Calculated properties

Task: estimate the HSEsol result for a (110)-oriented MnFe3CoNi surface in #99 (slab thickness = 5.2 Å).
Answer: net moment 2.59 μB per atom

Task: estimate the r2SCAN result for a (001) film of HfAg (≈13 Å thick, Hf → Ti substitution at the outermost Hf sites).
Answer: net moment 0.43 μB per atom

Task: estimate the r²SCAN+rVV10 result for a (11-20)-oriented SrRuFeO6 surface in #149 (slab thickness = 5.0 Å).
Answer: net moment 0.44 μB per atom

Q: What does LDA give for a (001)-oriented NaReF6 surface in #225 (slab thickness = 8.4 Å)?
A: The net moment is 0.25 μB per atom.

Q: What does PBEsol give for a sheet of HfVS2Se2 in #12 (1 monolayer)?
A: The net moment is 0.18 μB per atom.

Q: What does optB88-vdW give for a (11-20) film of PtPdNi2 (about 8 Å thick, with Zn for the outermost Pd)?
A: The net moment is 0.45 μB per atom.

Q: What does r²SCAN+rVV10 give for a (10-10)-oriented RbNiBr3 surface in #194 (slab thickness = 18.8 Å) (remark: not the ground state)?
A: The net moment is 0.40 μB per atom.

Q: What does AM05 give for a (010)-oriented Ni5Si surface in #65 (slab thickness = 20.4 Å)?
A: The net moment is 0.09 μB per atom.